compound  space group  system  method  average transverse strain [%]
TaPt2S3Se3  P3m1  -2.4% uniaxial deformation along [1-100]  r2SCAN+D3(BJ)  0.944
TiSn3S6Te2  P3m1  -4.5% uniaxial strain along [11-20]  r2SCAN+D3(BJ)  1.185